{"compound": "AlCp adsorbed on Al-terminated Al3Ta(110)", "method": "RPBE//rev-vdW-DF2", "remark": "the same calculation in rev-vdW-DF2 missed its lab check on binding energies", "ΔG of adsorption at 200 °C and a pressure of 10 Pa, harmonic adsorbate model [eV]": 0.63, "ΔG of adsorption at 300 °C and a pressure of 10 Pa, harmonic adsorbate model [eV]": 0.88, "ΔG of adsorption at 400 °C and a pressure of 10 Pa, harmonic adsorbate model [eV]": 1.12}
{"compound": "monoclinic IGZO", "space_group": "P2/m", "system": "Ga-site Os, ordered cation arrangement, net magnetization 2 μB (q = +3), 1 μB (q = +2)", "method": "r²SCAN", "remark": "the carrier changes its orbital on the way; from an extrapolated curve; such barriers missed their lab check, and real ones can be far lower", "classical electron trapping barrier from configuration-coordinate potential energy curves, defect charge +3 before capture [eV]": 0.09}
{"compound": "chlorinated rutile TiO2(110) surface with 2.6 terminal and 2.6 bridging Cl atoms per nm²", "system": "etch step *TiCl2 + *O + HF(g) + H2O(g) → *TiCl2-F + *O-H + H2O(g) (HF splitting its H-F bond over TiCl2 and O, with H2O as the proton's relay), initial bond lengths of one Ti at the site: Ti–O 1.83, 1.84, 1.96, 2.01 Å and Ti–Cl 2.47, 2.50 Å, 1.15 nm² cell", "method": "rev-vdW-DF2//r2SCAN+rVV10", "remark": "not checked against measurements; includes the strain of a crowded layer; sensitive to the slab's thickness", "E_ads of both molecules together before reaction (negative if bound) [eV]": -1.93}
{"compound": "gas-phase AuCl⁺ production via e⁻ + AuCl(NH3) → AuCl⁺ + NH3 + 2e⁻", "method": "PBE0-D3(BJ)//ωB97X-D3(BJ)", "remark": "not checked against measurements", "E_th (thermochemical, 0 K) [eV]": 12.26}
{"compound": "gaseous Ti(SiH3)Cl3", "system": "name: trichloro(silyl)titanium", "method": "binary-encounter-Bethe (BEB) theory on Hartree-Fock orbitals with an ωB97M-V threshold", "remark": "not checked against measurements; Hartree-Fock's electronic state may differ from DFT's", "electron-impact total ionization cross section (TICS) at 70 eV [Å²]": 16.1, "electron-impact total ionization cross section (TICS) at 100 eV [Å²]": 15.5, "electron-impact total ionization cross section (TICS) at 200 eV [Å²]": 12.0, "electron-impact total ionization cross section (TICS) at 500 eV [Å²]": 6.95, "electron-impact total ionization cross section (TICS) at 1000 eV [Å²]": 4.18}
{"compound": "gas-phase dissociative ionization e⁻ + SiF3(NEtMe) → SiF2(NEtMe)⁺ + F + 2 e⁻", "method": "ωB97M-V//ωB97X-D3(BJ)", "remark": "not checked against measurements", "E_th (thermochemical, 0 K) [eV]": 13.93}
{"compound": "Zn,O-codoped wurtzite GaN with 4.17% of the cation sites occupied by Zn and 4.17% of the anion sites by O", "system": "stress-free, one Ga46Zn2N46O2 SQS, homogeneous ferroelectric reversal along the path through the layered-hexagonal nonpolar reference", "method": "HSE06 on r2SCAN+rVV10 geometries", "calculated bandgap energy (at the transition state) [eV]": 2.7}
{"compound": "amorphous In-Ga-Zn oxide (In:Ga:Zn = 4:1:1)", "system": "O atom (bonded to 2 In and 1 Zn at 1.99 to 2.09 Å), defect-free, quenched sample 3", "method": "HSE06 on r2SCAN geometries", "remark": "such values missed their lab check; a learned potential made the glass", "C_Q (e²qQ/h) of ¹⁷O [MHz]": 5.83}
{"compound": "amorphous SiO2 between TaN(001) electrodes with 4.0 more O per nm²", "system": "N atom (bonded to 6 Ta at 2.20 to 2.25 Å; 4.4 Å into the electrode from the electrode's outer plane) in a stack", "method": "PBEsol ΔSCF on r2SCAN geometries", "remark": "atoms' shifts narrowly missed their lab check; one small model of the interface", "E_B(N 1s) relative to E_F, calibrated to one measured peak [eV]": 398.33, "N 1s binding energy shift relative to the average peak position in the electrode interior [eV]": 0.01, "N 1s core-level shift in the initial-state approximation, referenced to the mean line inside the electrode [eV]": 0.01, "final-state contribution to the N 1s core-level shift relative to the mean line inside the electrode [eV]": 0.00}
{"compound": "bare Ru(0001) surface", "system": "reaction HfCp(OMe)3 → Hf(C5H5)(OMe)2* + OMe* (HfCp(OMe)3 = (cyclopentadienyl)trimethoxohafnium) at a full inhibitor layer of (dimethylamino)trimethylsilane (bound by SiMe3(NMe2) → SiC5H14N* + ½ H2; 1.9 per nm²), cell footprint 1.57 nm²", "method": "optB88-vdW//r2SCAN+rVV10", "remark": "not checked against measurements; from a constrained structure, not a true saddle; the inhibitors move aside, over an unknown barrier", "apparent barrier (transition state vs. separated reactants) [eV]": -0.18, "change in transition-state energy due to the inhibitor (inhibited − uninhibited, most favorable site on each) [eV]": 1.75}
{"compound": "rutile-phase TiO2 containing 2 Al in place of Ti and 1 vacant O site per 8 formula units", "system": "lowest-energy configuration found, (101) film under -2% biaxial strain, space group P1, ideal rutile axes", "method": "PBEsol on r2SCAN+rVV10 geometries", "remark": "not checked against measurements", "average Born effective charge of Al along the a axis [e]": 3.46, "average Z*_bb(Al) [e]": 3.42, "avg. Al Born effective charge (BEC, cc component) [e]": 3.48, "average Born effective charge of Ti along the a axis [e]": 5.37, "average Z*_bb(Ti) [e]": 5.31, "avg. Ti Born effective charge (BEC, cc component) [e]": 6.38}
{"compound": "amorphous In-Zn oxide (In:Zn = 2:1)", "system": "O atom (bonded to 2 In and 2 Zn; 2.73 Å from the defect) at interstitial H (charge -1; as a hydroxyl; nearest metals Zn at 2.5 Å, Zn at 2.6 Å, In at 2.6 Å, In at 2.6 Å and In at 2.8 Å)", "method": "HSE06 on r2SCAN geometries", "remark": "such values missed their lab check; a learned potential made the glass; it may ionize in a larger cell; metals trap two of the electrons, and in HSE06 such forms are almost never as stable as charge +1; includes a lasting rearrangement of the glass", "C_Q (e²qQ/h) of ¹⁷O [MHz]": 1.76}
{"compound": "t-ZrO2:Mn (P42/nmc) with 6.25% Mn on the cation sublattice and 3.12% charge-compensating V_O on the O sublattice", "system": "fully relaxed, single Zr30Mn2O62 SQS", "method": "r²SCAN", "remark": "the same calculation in r2SCAN+rVV10 missed its lab check", "average low-frequency dielectric constant at constant strain": 44.1, "smallest eigenvalue of the static ε_r tensor at zero strain change": 20.6, "intermediate principal value of the clamped static dielectric tensor": 54.1, "greatest principal value of the static relative permittivity tensor at zero strain change": 57.6}
{"compound": "non-crystalline Al2O3 with 7.2 surface OH groups per square nanometer", "system": "reaction Mo(CO)6 → Mo(CO)5* + CO at a full inhibitor layer of benzenethiol (bound by PhSH + OH* → C6H5S* + H2O; 2.7 per nm²), cell footprint 1.11 nm²", "method": "rev-vdW-DF2//r2SCAN+rVV10", "remark": "not checked against measurements; one patch of a glass that a learned potential made; the slab has a lower form", "reaction energy from the separated reactants to the adsorbed products [eV]": 1.73, "energy of the separated products relative to the separated reactants [eV]": 1.43}
{"compound": "Al0.67Sc0.33N (wurtzite), La content 8.33% of cation sites", "system": "(0001)-oriented film at +2% biaxial strain, single Al28Sc16La4N48 special quasirandom structure, monodomain", "method": "r2SCAN+rVV10", "frozen-ion piezoelectric stress coefficient e33 [C/m²]": -0.43, "relaxed-ion minus clamped-ion piezoelectric constant e33 [C/m²]": 3.37, "clamped-ion elastic constant C33 [GPa]": 329}
{"compound": "free-standing α-Al2O3(0001) slab (corundum, R-3c) with 7 cation layers", "system": "indexed on a 4.8 × 4.8 × 13.0 Å cell, 2×2 cell, bare, doped with 1 Y for Al per 78 Å² cell, dopants in the middle layers", "method": "r2SCAN+rVV10", "remark": "not checked against measurements", "solution energy (taking up bixbyite Y2O3 and giving off corundum) [eV per Y]": 2.652, "absolute value of the change in the vacuum potential jump on dopant incorporation [eV]": 0.39}